First-principles data

With optB86b-vdW on r2SCAN geometries, we obtain for vacancy-assisted Na migration in hafnium monocarbide (HfC) in #225 (substituting for Hf, as a complex with a vacant Hf site) (remark: the same calculation in r2SCAN missed its lab check; a lower path may be missing) an extrinsic diffusion activation energy (fixed vacancy concentration) of 2.70 eV.
Calculations on vacancy-assisted In migration in hafnium mononitride (HfN) in #225 (substituting for N, as a complex with a vacant N site) with RPBE on r2SCAN geometries (remark: the same calculation in r2SCAN missed its lab check) yield an extrinsic diffusion activation energy (fixed vacancy concentration) of 2.54 eV.
With DFT-r2SCAN, we obtain for vacancy-assisted Cd migration in titanium trialuminide (TiAl3) in #139 (substituting for Al, as a complex with a vacant Al site) (remark: this method missed its lab check; an upper bound) an extrinsic diffusion activation energy (fixed vacancy concentration) of 0.84 eV.
With RPBE on r2SCAN geometries, we obtain for Ti migration by the vacancy mechanism in TaN in P-62m (on Ta's site, paired with a vacancy of Ta) (remark: the same calculation in r2SCAN missed its lab check; may not be converged with the cell's size) an extrinsic diffusion activation energy (fixed vacancy concentration) of 3.84 eV.
With DFT-r2SCAN, we obtain for vacancy-assisted Bi migration in vanadium aluminum carbide (V2AlC) in #194 (substituting for Al, as a complex with a vacant Al site) (remark: this method missed its lab check; may not be converged with the cell's size) an extrinsic diffusion activation energy (fixed vacancy concentration) of 0.24 eV.
With PBEsol on r2SCAN geometries, we obtain for Re migration by the vacancy mechanism in NiAl in Pm-3m (on Ni's site, paired with a vacancy of Ni) (remark: the same calculation in r2SCAN missed its lab check) an extrinsic diffusion activation energy (fixed vacancy concentration) of 3.43 eV.
With PBEsol on r2SCAN geometries, we obtain for vacancy-assisted Na migration in purple gold (AuAl2) in #225 (substituting for Al, as a complex with a vacant Al site) (remark: the same calculation in r2SCAN missed its lab check) an extrinsic diffusion activation energy (fixed vacancy concentration) of 0.71 eV.
Calculations on Bi migration by the vacancy mechanism in Mo3Si in Pm-3n (on Mo's site, paired with a vacancy of Mo) with DFT-r2SCAN (remark: this method missed its lab check; an upper bound) yield an extrinsic diffusion activation energy (fixed vacancy concentration) of 1.50 eV.
Calculations on vacancy-assisted Ge migration in TiTaN2 in #141 (alloy with ordered site occupancy, diffusing atom at a N lattice site, forming a pair with a missing N atom) with PBEsol on r2SCAN geometries (remark: the same calculation in r2SCAN missed its lab check) yield an extrinsic diffusion activation energy (fixed vacancy concentration) of 2.09 eV.
Calculations on vacancy-assisted Sn migration in rhodium silicide (RhSi) in #62 (at a Si lattice site with a paired Si vacancy, cell axes ordered b < a < c) with optB86b-vdW on r2SCAN geometries (remark: the same calculation in r2SCAN missed its lab check) yield an extrinsic diffusion activation energy (fixed vacancy concentration) of 1.08 eV.
With PBEsol on r2SCAN geometries, we obtain for vacancy-assisted Zr migration in titanium silicocarbide (Ti3SiC2) in #194 (substituting for Si, as a complex with a vacant Si site) (remark: the same calculation in r2SCAN missed its lab check) an extrinsic diffusion activation energy (fixed vacancy concentration) of 1.06 eV.
With PBEsol on r2SCAN geometries, we obtain for vacancy-assisted Fe migration in ruthenium monosilicide (RuSi) in #221 (substituting for Si, as a complex with a vacant Si site) (remark: the same calculation in r2SCAN missed its lab check) an extrinsic diffusion activation energy (fixed vacancy concentration) of 3.18 eV.
Calculations on vacancy-assisted Pd migration in trinickel silicide (Ni3Si) in #221 (substituting for Ni, as a complex with a vacant Ni site) with RPBE on r2SCAN geometries (remark: the same calculation in r2SCAN missed its lab check; an upper bound) yield an extrinsic diffusion activation energy (fixed vacancy concentration) of 0.87 eV.
With RPBE on r2SCAN geometries, we obtain for Ga migration by the vacancy mechanism in IrSi in Pnma (on Si's site, paired with a vacancy of Si, axes b < a < c) (remark: the same calculation in r2SCAN missed its lab check) an extrinsic diffusion activation energy (fixed vacancy concentration) of 0.94 eV.
Calculations on vacancy-assisted vanadium migration in OsAl in #221 (from substitutional V on the Os sublattice plus an Os vacancy, the most stable pair having V on an Al site) with RPBE on r2SCAN geometries (remark: the same calculation in r2SCAN missed its lab check; an upper bound) yield an extrinsic diffusion activation energy (fixed vacancy concentration) of 2.20 eV.
With optB86b-vdW on r2SCAN geometries, we obtain for vacancy-assisted Nb migration in zirconium disilicide (ZrSi2) in #63 (on Zr's site, paired with a Zr vacancy, axes c < a < b) (remark: the same calculation in r2SCAN missed its lab check) an extrinsic diffusion activation energy (fixed vacancy concentration) of 5.09 eV.
Calculations on vacancy-assisted Y migration in Ru2Al3 in #139 (substituting for Ru, as a complex with a vacant Ru site) with PBEsol on r2SCAN geometries (remark: the same calculation in r2SCAN missed its lab check; an upper bound) yield an extrinsic diffusion activation energy (fixed vacancy concentration) of 2.46 eV.
With optB86b-vdW on r2SCAN geometries, we obtain for vacancy-assisted Fe migration in molybdenum disilicide (MoSi2) in #139 (substituting for Mo, as a complex with a vacant Mo site) (remark: the same calculation in r2SCAN missed its lab check; may not be converged with the cell's size; an upper bound) an extrinsic diffusion activation energy (fixed vacancy concentration) of 5.67 eV.
With PBEsol on r2SCAN geometries, we obtain for vacancy-assisted Os migration in ruthenium aluminide (RuAl) in #221 (substituting for Ru, as a complex with a vacant Ru site) (remark: the same calculation in r2SCAN missed its lab check) an extrinsic diffusion activation energy (fixed vacancy concentration) of 2.67 eV.
Calculations on vacancy-assisted Ti migration in tungsten carbide (WC) in #187 (substituting for W, as a complex with a vacant W site) with PBEsol on r2SCAN geometries (remark: the same calculation in r2SCAN missed its lab check; may not be converged with the cell's size) yield an extrinsic diffusion activation energy (fixed vacancy concentration) of 3.50 eV.
With optB86b-vdW on r2SCAN geometries, we obtain for vacancy-assisted Fe migration in tantalum monocarbide (TaC) in #225 (substituting for C, as a complex with a vacant C site) (remark: the same calculation in r2SCAN missed its lab check) an extrinsic diffusion activation energy (fixed vacancy concentration) of 2.28 eV.